Computed values

When the Pᵢ defect in 4H-SiC (4H polytype, +1 charge state, free-carrier scattering neglected, directionally averaged) is calculated with PBEsol (partly with r2SCAN force constants) + T-matrix and Boltzmann transport (remark: the same calculation in r2SCAN missed its lab check on dopants that give free carriers; the defect's scattering is probably a little low; from a small supercell, whose images affect the defect strongly), the lattice thermal conductivity at 300 K (1e17 defects/cm³) is 423 W/(m K), the lattice thermal conductivity at 300 K (1e18 defects/cm³) is 401 W/(m K), the lattice thermal conductivity at 300 K (1e19 defects/cm³) is 299 W/(m K) and the lattice thermal conductivity at 300 K (1e20 defects/cm³) is 146 W/(m K).